r2SCAN+U run on Ni9O14 in C2/m, temperature: 300 finished: r2SCAN+U BTE 4ph share of heat-carrying phonon scattering at T = 300 K = 3.5 %, phonon mean free path at 50% cumulative lattice thermal conductivity at 300 K (BTE, r2SCAN+U) = 48.9 nm
r2SCAN+U run on vanadium monoxide in Cmcm, #63, temperature: 300 finished: r2SCAN+U BTE 4ph share of heat-carrying phonon scattering at T = 300 K = 4.0 %, phonon mean free path at 50% cumulative lattice thermal conductivity at 300 K (BTE, r2SCAN+U) = 50.9 nm
r2SCAN+U run on AlB2MoO6 in R-3, #148, temperature: 300 finished: r2SCAN+U BTE 4ph share of heat-carrying phonon scattering at T = 300 K = 2.1 %, phonon mean free path at 50% cumulative lattice thermal conductivity at 300 K (BTE, r2SCAN+U) = 94.1 nm
r2SCAN+U run on Mg4O5V in R-3m, #166, temperature: 300 finished: r2SCAN+U BTE 4ph share of heat-carrying phonon scattering at T = 300 K = 10.2 %, phonon mean free path at 50% cumulative lattice thermal conductivity at 300 K (BTE, r2SCAN+U) = 26.4 nm, increase in κ_L for isotopically pure versus natural material at 300 K in r2SCAN+U = 9.4 %
r2SCAN+U run on Mg3VO4 in Pm-3m, temperature: 300 finished: r2SCAN+U BTE 4ph share of heat-carrying phonon scattering at T = 300 K = 7.9 %, phonon mean free path at 50% cumulative lattice thermal conductivity at 300 K (BTE, r2SCAN+U) = 87.8 nm
r2SCAN+U run on sodium cobalt oxide in P63mc, #186 finished: r2SCAN+U BTE 4ph share of heat-carrying phonon scattering at T = 300 K = 8.0 %
r2SCAN+U run on LiMoO2 in R-3m, #166, temperature: 300, grain: 20 finished: r2SCAN+U BTE 4ph share of heat-carrying phonon scattering at T = 300 K = 9.0 %, phonon mean free path at 50% cumulative lattice thermal conductivity at 300 K (BTE, r2SCAN+U) = 7.3 nm
r2SCAN+U run on Mg4NiO5 in R-3m, temperature: 300 finished: r2SCAN+U BTE 4ph share of heat-carrying phonon scattering at T = 300 K = 8.4 %, phonon mean free path at 50% cumulative lattice thermal conductivity at 300 K (BTE, r2SCAN+U) = 17.7 nm, increase in κ_L for isotopically pure versus natural material at 300 K in r2SCAN+U = 9.0 %
r2SCAN+U run on Ba2CuUO6 in I4/m, temperature: 300 finished: r2SCAN+U BTE 4ph share of heat-carrying phonon scattering at T = 300 K = 18.3 %, phonon mean free path at 50% cumulative lattice thermal conductivity at 300 K (BTE, r2SCAN+U) = 2.3 nm
r2SCAN+U+rVV10 run on Sr2CoO2I2 in I4/mmm, temperature: 300 finished: r2SCAN+U BTE 4ph share of heat-carrying phonon scattering at T = 300 K = 10.6 %, phonon mean free path at 50% cumulative lattice thermal conductivity at 300 K (BTE, r2SCAN+U) = 20.3 nm
r2SCAN+U run on DyMoO3 in Pnma, #62, temperature: 300 finished: r2SCAN+U BTE 4ph share of heat-carrying phonon scattering at T = 300 K = 29.0 %, phonon mean free path at 50% cumulative lattice thermal conductivity at 300 K (BTE, r2SCAN+U) = 2.2 nm
r2SCAN+U run on NiO3Pt in R-3, #148, temperature: 300 finished: r2SCAN+U BTE 4ph share of heat-carrying phonon scattering at T = 300 K = 4.2 %, phonon mean free path at 50% cumulative lattice thermal conductivity at 300 K (BTE, r2SCAN+U) = 130.6 nm